Within r2SCAN+rVV10, ordered Mg0.5Cd0.5SnP2 (#82) is found to have a lattice thermal conductivity along the most conductive direction at 300 K (BTE, r2SCAN) of 14.53 W/m·K.
CsCl-type rhodium aluminide was studied in PBEsol, where its square-wire resistivity ρ (w = 8 nm, T = 300 K) equals 35.2 uOhm cm.
Li2NiW2O8 (#2) was studied in HSE06, on the structure from r2SCAN+U, where its high-frequency dielectric constant ε_∞ equals 4.18.
Within r2SCAN, nickel monosilicide (#59) is found to have an enthalpy of formation of -0.4 eV per atom. As measured, NiSi (Pnma) has a formation enthalpy of -89.6 kJ/mol (298 K).
Within r2SCAN, Ti4CO (#109) is found to have an enthalpy of formation of -1.4 eV per atom.
SmPd2Ga (#62) was studied in r2SCAN, where its volumetric mass density equals 9.60 g/cm³, its E_compound − E_competing phases equals -19 meV/atom and its density of states at the Fermi level equals 0.48 per eV per atom.
Within r2SCAN, the (110) surface of Mg3Ag4 (#139) is found to have an E_surf of 0.9 J/m2.
Within HSE06 with spin-orbit coupling, Tl2HgSe2 (#55) is found to have a signed inversion gap at the HSE06 level (positive if normal, negative if inverted) of 1.40 eV, a SOC-included electronic gap at the HSE06 level of 0.82 eV and a HSE06 topological band gap of 0.00 eV.
Li3Pd4Sb (#229) was studied in r2SCAN+rVV10, where its enthalpy of formation equals -0.6 eV per atom.
LaRhGa6 (P4/mmm) was studied in r2SCAN, where its net magnetic moment μ equals 0.0 Bohr magnetons per atom.
Within r2SCAN+rVV10, Reuss's bound at 300 K, ZnAlPS (#25) is found to have a vdW-corrected r2SCAN Reuss bound on the bulk modulus at T = 300 K of 80.2 GPa.
Within PBEsol, the (103) surface of Ti5Nb3 (#123) is found to have an E_surf of 2.0 J/m2.
Within r2SCAN+U, Ba4MnTiO8 (#65) is found to have a net magnetic moment μ of 0.0 Bohr magnetons per atom.
Ba2P6O17 (#4) was studied in r2SCAN+rVV10, where its compression modulus equals 42 GPa.
Within r2SCAN, LaZn5 (P6/mmm) is found to have a volumetric mass density of 7.22 g/cm³, an E_compound − E_competing phases of 1 meV/atom, an E_coh of 2.23 eV per atom and a density of states at the Fermi level of 0.34 per eV per atom.
Within r2SCAN, pyrochlore yttrium hafnate is found to have a mean atomic volume of 13 A^3/atom.